Crystal & Space group & Case & Method & Remark & Calculated band-gap energy [eV] & experiment \\
\hline
Zr2NiS4 & Cm, No. 8 & - & HSE06 & - & 0.80 & - \\
D019 Fe3Sn & P6_3/mmc, No. 194 & [11-20]–[0001] shear strain: +5.4% & HISS & - & 0.00 & - \\
beta-elemental tin & - & [100] axis strained uniaxially by -3.6% & HSE12s & - & 0.00 & unstrained Sn (I41/amd): band gap 0 eV (a metal, no gap) \\
HfGeO4 & I41/a & +1.2% biaxial strain in the (001) plane & HSE06 & - & 6.05 & - \\
ZrPdIn & P6_3/mmc, No. 194 & - & r2SCAN+SOC & - & 0.00 & - \\
In5Ga2P5As2 & R3m & at 3 GPa & DD-RSH-CAM & - & 1.09 & - \\
B3 beryllium monosulfide & - & +1% biaxial strain parallel to (111) & DD-r2SCANH & - & 4.66 & unstrained BeS (F-43m): band gap 5.5 eV \\
Co2AgAl & P3m1, No. 156 & [1-100] axis strained uniaxially by +1% & r2SCAN+rVV10 & - & 0.00 & - \\
K2RhO2F & P-3m1, No. 164 & - & LDA & - & 1.24 & - \\
Ag2BiSbSe4 & P2/m & - & SCAN0 & - & 1.02 & - \\
B4PAsSb2 & R3m & -1% uniaxial strain along [11-20] & optB88-vdW & - & 0.57 & - \\
AlN & R3m & - & HSE06 & - & 5.12 & AlN (phase not stated): band gap 5.9 eV (298 K, listed as indirect) \\
LaScPt2Zn & I-4m2 & - & HSEsol & - & 0.00 & - \\
Sc2FeRuIn2 & Amm2, No. 38 & - & r²SCAN & doubtful: a missing or small moment may come from starting with too little spin, or none & 0.28 & - \\
PbSi5C6 & P31m, No. 157 & - & HISS & - & 3.48 & - \\
MoPd4 & R-3m, No. 166 & -0.75% biaxial strain parallel to (0001) & HSE06 & - & 0.00 & - \\
Rb2NaP & P6_3/mmc, No. 194 & +1.5% equibiaxial strain in (0001), other strain components zero & LDA & - & 0.31 & - \\
Al4P3As & I-42m & +2.4% uniaxial strain along [001], other dimensions held & DD-r2SCANH & - & 2.24 & - \\
K3NaTe2 & P-4m2, No. 115 & - & HSE06 & - & 2.83 & - \\
Hf2N2S & Immm, No. 71 & -3.6% [010] uniaxial strain, lateral dimensions fixed & sX-LDA & - & 2.65 & - \\
ZnSe & P42/mnm & - & r2SCANh & - & 2.61 & ZnSe (cubic, F-43m): band gap 2.67 eV (300 K) \\
KNaPbHgCl6 & R3, No. 146 & - & r²SCAN & - & 2.50 & - \\
CaAl2B2O7 & R32, No. 155 & external pressure of 8 GPa & HSE06 & - & 6.73 & - \\
Ag2BiGaTe4 & I-4, No. 82 & - & RS-DDH+SOC & - & 0.82 & - \\